DFT results

The reaction [C4H9S]* + CoCp2 → C5H5* + [C4H9S]Co(C5H5) (CoCp2 = bis(cyclopentadienyl)cobalt) at a full inhibitor layer of butanethiol (bound by BuSH → C4H9S* + ½ H2; 6.1 per nm²) on clean Cu(111) surface (slab cell with a surface area of 1.48 nm²) was studied in r2SCAN+rVV10 (remark: not checked against measurements; an inhibitor lifts off the surface, over an unknown barrier; from a constrained structure, not a true saddle), where its transition-state energy (relative to the separated reactants) equals 4.44 eV and its activation barrier (from the adsorbed state) equals 4.77 eV.
The reaction O-H* + Ru(dmbd)(CO)3 → O-Ru(CO)3(dmbd·H)* (Ru(dmbd)(CO)3 = tricarbonyl(2,3-dimethylbutadiene)ruthenium) at a full inhibitor layer of acetic acid (bound by AcOH + OH* → C2H3O2* + H2O; 0.7 per nm²) on SiOCH model surface of methylated a-SiO2 (2.8 Si-CH3/nm², 1.4 OH/nm²) (slab cell with a surface area of 1.45 nm²) was studied in rev-vdW-DF2//r2SCAN+rVV10 (remark: not checked against measurements; an unconfirmed saddle; one patch of a glass that a learned potential made; the slab may have a lower form), where its transition-state energy (relative to the separated reactants) equals 1.80 eV, its activation barrier (from the adsorbed state) equals 2.32 eV and its shift of the transition-state energy by the inhibitor (inhibited less uninhibited surface, each at its best site) equals 1.21 eV.
Within RPBE//r2SCAN+rVV10, the reaction C5H7O2* + H2 → Hacac + H* at a full inhibitor layer of acetylacetone (enol) (bound by Hacac → C5H7O2* + ½ H2; 2.5 per nm²) on bare Ru(0001) (1.57 nm² cell) (remark: r2SCAN+rVV10 missed its lab check on layers' densities and losses) is found to have a transition-state energy (relative to the separated reactants) of 0.42 eV, a largest barrier from a minimum on the path itself of 0.60 eV, a reaction energy (from the separated reactants to the adsorbed products) of 0.30 eV, a reaction energy (from the separated reactants to the separated products) of -0.66 eV, a reaction energy (from the separated reactants to the separated products, with the surface annealed) of -1.01 eV and a desorption energy of the gaseous product of -0.96 eV.
Within r2SCAN+rVV10, the reaction [C5H13O2Si]* + Mo(NtBu)2(NMe2)2 → NMe2* + [C5H13O2Si]Mo(NtBu)2(NMe2)* (Mo(NtBu)2(NMe2)2 = bis(tert-butylimido)bis(dimethylamido)molybdenum) at a full inhibitor layer of trimethoxy(propyl)silane (bound by Si(nPr)(OMe)3 → SiC5H13O2* + CH2O* + ½ H2; 2.0 per nm²) on clean Mo(110) surface (slab cell with a surface area of 1.54 nm²) (remark: not checked against measurements; from a constrained structure, not a true saddle) is found to have a transition-state energy (relative to the separated reactants) of 2.20 eV and an activation barrier (from the adsorbed state) of 3.10 eV.
The reaction Hf(MeCp)2Me(OMe) → C14H19HfO* + H* (by C-H scission; Hf(MeCp)2Me(OMe) = methoxo(methyl)bis(methylcyclopentadienyl)hafnium) at a full inhibitor layer of 3-hexyne (bound by hexyne → C6H9* + ½ H2; 3.4 per nm²), less one molecule per cell, on clean W(110) surface (slab cell with a surface area of 1.48 nm²) was studied in rev-vdW-DF2//r2SCAN+rVV10 (remark: not checked against measurements; an unconfirmed saddle), where its transition-state energy (relative to the separated reactants) equals 0.35 eV, its activation barrier (from the adsorbed state) equals 1.17 eV and its shift of the transition-state energy by the inhibitor (inhibited less uninhibited surface, each at its best site) equals 2.74 eV.
Within r2SCAN on r2SCAN+rVV10 geometries, the reaction Si-O + H2O → Si-OH + H-O of one molecule with one Si-O bond in glassy Si2N2O (lowest of all such bonds tested) (remark: barely checked against measurements; a learned potential made the glass; probably about 0.2 eV too low, to judge by coupled cluster on molecules; the attacked bond doesn't fully break) is found to have a transition-state energy (relative to the free gas and the empty glass) of 0.12 eV.
The reaction Al-O + H2O → Al-OH + H-O of one molecule with one Al-O bond in glassy Al3O3N (average of 2 typical bonds) was studied in r2SCAN+rVV10 (remark: barely checked against measurements; a learned potential made the glass; probably about 0.2 eV too low, to judge by coupled cluster on molecules; the search is unsure in glasses with a metal; many such bonds gave no path; the molecule may have easier ways to react; at some sites the attacked bond doesn't fully break; at some sites it includes a lasting rearrangement of the glass), where its transition-state energy (relative to the free gas and the empty glass) equals 1.57 eV.
Within HSE06-D3(BJ)//r2SCAN+rVV10, the reaction O-H* + HfCl4 → O-HfCl3* + HCl at a full inhibitor layer of hexanethiol (bound by HexSH + OH* → C6H13S* + H2O; 4.2 per nm²), less one molecule per cell, on a-HfO2 with a surface OH coverage of 6.7 per nm² (slab cell with a surface area of 1.19 nm²) (remark: not checked against measurements; a higher saddle may lie on the way; an unconfirmed saddle; one patch of a glass that a learned potential made) is found to have a transition-state energy (relative to the separated reactants) of -1.43 eV, an activation barrier (from the adsorbed state) of 0.76 eV and a shift of the transition-state energy by the inhibitor (inhibited less uninhibited surface, each at its best site) of 0.34 eV.
The reaction [C4H8O]* + Mo(CO)6 → [C4H8O]Mo(CO)5* + CO at a full inhibitor layer of butanal (bound by butanal → C4H8O*; 0.9 per nm²) on amorphous Si3N4 with 4.3 NH2 and 4.3 NH per nm² (1.16 nm² cell) was studied in rev-vdW-DF2//r2SCAN+rVV10 (remark: not checked against measurements; a higher saddle may lie on the way; from a constrained structure, not a true saddle; its edge-sharing tetrahedra may be unusually reactive; one patch of a glass that a learned potential made; the slab has a lower form), where its transition-state energy (relative to the separated reactants) equals 1.98 eV and its activation barrier (from the adsorbed state) equals 2.44 eV.
Within rev-vdW-DF2 on r2SCAN+rVV10 geometries, the reaction Si-C + HCl → Si-Cl + H-C of one molecule with one Si-C bond in amorphous SiCN:H dielectric whose H atomic fraction is 39% (represented by Si36N22C28H54) (average of 2 typical bonds) (remark: barely checked against measurements; the glass is a bond-switching model; probably about 0.2 eV too low, to judge by coupled cluster on molecules; many such bonds gave no path; the molecule may have easier ways to react) is found to have a transition-state energy (relative to the free gas and the empty glass) of 1.88 eV and an activation barrier (from the molecule's lowest state beside the bond) of 2.14 eV.
The reaction MoCl5 → MoCl4* + Cl* at a full inhibitor layer of aniline (bound by aniline → C6H6N* + H*; 4.5 per nm²) on bare C54-TiSi2(001) (1.57 nm² cell) was studied in rev-vdW-DF2//r2SCAN+rVV10 (remark: not checked against measurements; from a constrained structure, not a true saddle; its electronic state is in doubt; other bonds change too; the inhibitors move aside, over an unknown barrier; the slab has a lower form; the top may be a constrained point on the way into the layer), where its transition-state energy (relative to the separated reactants) equals 1.70 eV and its shift of the transition-state energy by the inhibitor (inhibited less uninhibited surface, each at its best site) equals 8.50 eV.
Within rev-vdW-DF2//r2SCAN+rVV10, the reaction O-H* + AlMe2(OiPr) → O-AlMe2* + iPrOH (AlMe2(OiPr) = isopropoxodimethylaluminium) at a full inhibitor layer of aniline (bound by aniline + OH* → C6H6N* + H2O; 4.5 per nm²), less one molecule per cell, on a-Al2O3 with a surface OH coverage of 7.2 per nm² (slab cell with a surface area of 1.11 nm²) (remark: not checked against measurements; an unconfirmed saddle; one patch of a glass that a learned potential made; the slab has a lower form) is found to have a transition-state energy (relative to the separated reactants) of 0.03 eV, an activation barrier (from the adsorbed state) of 0.85 eV and a shift of the transition-state energy by the inhibitor (inhibited less uninhibited surface, each at its best site) of 2.18 eV.
The reaction Si-H* + Hf(NMe2)4 → Si-NMe2* + HfH(NMe2)3 (Hf(NMe2)4 = tetrakis(dimethylamido)hafnium) at a full inhibitor layer of butylphosphonic acid (bound by BuPO3H2 + H* → PC4H10O3* + H2; 5.1 per nm²) on H-terminated Si(100)-(2×1), one H per surface dimer atom (slab cell with a surface area of 1.18 nm²) was studied in HSE06-D3(BJ)//r2SCAN+rVV10 (remark: not checked against measurements; a surface atom is drawn up, over an unknown barrier; from a constrained structure, not a true saddle; other bonds change too), where its transition-state energy (relative to the separated reactants) equals 5.62 eV and its activation barrier (from the adsorbed state) equals 6.29 eV.
Within r2SCAN+rVV10, the reaction O-H* + Mo(NMe2)4 → O-Mo(NMe2)3* + HNMe2 (Mo(NMe2)4 = tetrakis(dimethylamido)molybdenum) on hydroxylated monoclinic ZrO2(-111) facet bearing 4.5 bridging OH groups per square nanometer (slab cell with a surface area of 1.33 nm²) (remark: this method missed its lab check on barriers; a lower path may exist; its electronic state is in doubt) is found to have a transition-state energy (relative to the separated reactants) of -1.10 eV.
Within HSE06-D3(BJ)//r2SCAN+rVV10, the reaction O-H* + MoCl5 → O-MoCl4* + HCl at a full inhibitor layer of butylphosphonic acid (bound by BuPO3H2 + OH* → PC4H10O3* + H2O; 3.4 per nm²), less one molecule per cell, on a-TiO2 with a surface OH coverage of 4.1 per nm² (slab cell with a surface area of 1.46 nm²) (remark: not checked against measurements; from a constrained structure, not a true saddle; one patch of a glass that a learned potential made; the reference layer relaxed to a lower form) is found to have a transition-state energy (relative to the separated reactants) of 0.47 eV, an activation barrier (from the adsorbed state) of 1.78 eV and a shift of the transition-state energy by the inhibitor (inhibited less uninhibited surface, each at its best site) of 1.59 eV.
Within rev-vdW-DF2//r2SCAN+rVV10, the reaction [C4H9S]* + MoOF4 → F* + [C4H9S]MoOF3* at a full inhibitor layer of butanethiol (bound by BuSH → C4H9S* + ½ H2; 5.6 per nm²) on bare TiN(100) (1.78 nm² cell) (remark: not checked against measurements; from a constrained structure, not a true saddle; the reference layer relaxed to a lower form; the top may be a constrained point on the way into the layer) is found to have a transition-state energy (relative to the separated reactants) of 0.89 eV.
Within r2SCAN+rVV10, the reaction Si-CH3 + HCl → Si-Cl + CH4 of one molecule with one Si-CH3 bond in organosilicate glass (SiCOH) with one methyl group to each Si (modelled as Si22C22O33H66) (at one 1.84 Å bond picked as typical, with the attacked Si bonded to 3 O and 1 C, and the leaving C to 3 H and 1 Si at angles of 110°, 111° and 112° to the bond) (remark: barely checked against measurements; the glass is a bond-switching model; probably about 0.2 eV too low, to judge by coupled cluster on molecules) is found to have a transition-state energy (relative to the free gas and the empty glass) of 1.61 eV and an activation barrier (from the molecule's lowest state beside the bond) of 2.05 eV.
The reaction Si-CH3 + HBr → Si-Br + CH4 of one molecule with one Si-CH3 bond in organosilicate glass (SiCOH) with two methyl groups to three Si (modelled as Si27C18O45H54) (at one 1.84 Å bond picked as typical, with the attacked Si bonded to 3 O and 1 C, and the leaving C to 3 H and 1 Si at angles of 110°, 112° and 112° to the bond) was studied in PBE0-D3(BJ) on r2SCAN+rVV10 geometries (remark: barely checked against measurements; the glass is a bond-switching model; probably about 0.2 eV too low, to judge by coupled cluster on molecules), where its transition-state energy (relative to the free gas and the empty glass) equals 1.46 eV and its activation barrier (from the molecule's lowest state beside the bond) equals 1.86 eV.
The reaction Si2H6 → SiH2(SiH3)* + H* (opening one of the surface's Si-Ge bonds) on chlorine-passivated Si0.5Ge0.5(100)-(2×1) surface with a single Cl on every dimer atom (slab cell with a surface area of 1.22 nm²) was studied in optB88-vdW//r2SCAN+rVV10 (remark: r2SCAN+rVV10 missed its lab check on barriers; a lower path may exist; one random arrangement of the alloy), where its transition-state energy (relative to the separated reactants) equals 1.42 eV.
The reaction Si-O + H2O → Si-OH + H-O of one molecule with one Si-O bond in Si32C16O48H32 model of organosilicate glass (SiCOH) in which one bridge in four is CH2 (local geometry of one site selected for a low transition state: Si–O 1.63 Å, Si–O–Si 134°, 4 O nearest neighbours at the attacked Si, 2 Si at the leaving O) was studied in r2SCAN on r2SCAN+rVV10 geometries (remark: barely checked against measurements; the glass is a bond-switching model; probably about 0.2 eV too low, to judge by coupled cluster on molecules), where its transition-state energy (relative to the free gas and the empty glass) equals 1.02 eV and its activation barrier (from the molecule's lowest state beside the bond) equals 1.39 eV.
The reaction Si-H + H2O → Si-OH + H2 of one molecule with one Si-H bond in a-SiC:H with 42 at.% H (modeled as Si40C44H60) (lowest of all such bonds tested) was studied in rev-vdW-DF2 on r2SCAN+rVV10 geometries (remark: barely checked against measurements; the glass is a bond-switching model; probably about 0.2 eV too low, to judge by coupled cluster on molecules), where its transition-state energy (relative to the free gas and the empty glass) equals 1.19 eV.
Within rev-vdW-DF2 on r2SCAN+rVV10 geometries, the reaction Si-N + NH3 → Si-NH2 + H-N of one molecule with one Si-N bond in hydrogenated amorphous silicon carbonitride (SiCN:H) with 21% H (modelled as Si46N32C26H28) (at one 1.73 Å bond picked as typical, with the attacked Si bonded to 1 H, 2 N and 1 C, and the leaving N to 3 Si at angles of 123° and 126° to the bond) (remark: barely checked against measurements; the glass is a bond-switching model; this glass's gap and easiest reactions may be those of defects; probably about 0.2 eV too low, to judge by coupled cluster on molecules; the attacked bond doesn't fully break) is found to have a transition-state energy (relative to the free gas and the empty glass) of 2.87 eV.
The reaction [C4H9S]* + HfCl4 → Cl* + [C4H9S]HfCl3 at a full inhibitor layer of butanethiol (bound by BuSH + OH* → C4H9S* + H2O; 5.7 per nm²) on wurtzite-structure (B4) CoO(0001) with 5.7 bridging OH per nm², standing in for the native oxide of cobalt (slab cell with a surface area of 1.40 nm²) was studied in HSE06-D3(BJ)//r2SCAN+rVV10 (remark: not checked against measurements; from a constrained structure, not a true saddle), where its transition-state energy (relative to the separated reactants) equals 2.37 eV and its activation barrier (from the adsorbed state) equals 2.73 eV.